Computed values

r2SCAN+rVV10 gives hexagonal V₂GaC(0001) on an orthorhombic YF₃(010) substrate a shortest interatomic distance across the interface of 2.05 angstrom and an interfacial dipole of 1.11 eV.